First-principles data

Compound	Symmetry	Method	Result	experiment
Ga2Fe3	C2/m, no. 12	DFT-r2SCAN	volume 13.7 Å³/atom	-
Mg8Zn3GaSe12	Cm	r²SCAN, without spin-orbit coupling, averaged at 300 K, over all directions	mean hole mass 1.26 mₑ	-
zinc sulfide	P4_2/mnm, no. 136	DFT-HSE06	calculated band gap 3.57 eV	ZnS (cubic, F-43m): band gap = 3.67 eV (298 K)
CaGe2O5	Pbam, no. 55	SCAN	magnetic moment 0.00 μB/atom	-